Computed values

With DFT (r2SCAN), we obtain for CuPd5Se8 (C2/m, monoclinic) (slab: large) an Ead of H using r²SCAN of -0.08 eV.
With DFT (r2SCAN), we obtain for a (0001)-oriented surface of Mn4FeGe (P-6m2, hexagonal) (slab: large) an Ead of H using r²SCAN of -0.26 eV, an Ead of Cl using r²SCAN of -1.78 eV and a r2SCAN-calculated ΔΔE_ads(H − Cl) of 1.51 eV.